DFT results

Compound  Symmetry  Case  Functional  Remark  Quadrupole coupling constant C_Q(²⁷Al) [MHz]  Spin density integrated over the atom's Voronoi cell [electrons]
alpha-Al2O3  R-3c  N on O's site, charge 0, spin 1/2, about C2 symmetry, nucleus: Al with 5 O at 1.86 to 2.00 Å and 1 N at 1.89 Å, 1.89 Å from the atom with the most spin, mean of 2 alike  DD-PBE0 on HSE06 geometries  -  -5.80  0.003
wurtzite AlN  P63mc  C on N's site, charge +2, spin 1/2, about Cs symmetry, nucleus: Al with 3 N at 1.81 Å and 1 C at 2.00 Å, 2.0 Å from the atom with the most spin  r2SCAN on HSE06 geometries  this charge is never the stable one; the ground state is unsure  17.7  -0.004